Simulation summary

* Ru deposition on an Ru(10-15) substrate by thermal ALD with sequential exposures to Ru(2,3-dimethyl-1,3-butadiene)(CO)3 and H2O, doses: 10 Pa for 2 s then 100 Pa for 10 s, with 5 s purges, dmbd: 2,3-dimethylbutadiene: a mean-field microkinetic model on optB88-vdW//rev-vdW-DF2 (worse than guessing on published processes) (remark: this model missed its lab check; every site acts as a step edge in the model; the precursor already loosens a ligand as it lands; the model has no sink for the precursor's carbon, so any that stays limits growth; self-limited growth) net number of Ru atoms deposited per unit area per cycle at 200 °C 1.8 atoms/nm², net number of Ru atoms deposited per unit area per cycle at 300 °C 5.8 atoms/nm², net number of Ru atoms deposited per unit area per cycle at 400 °C 5.6 atoms/nm²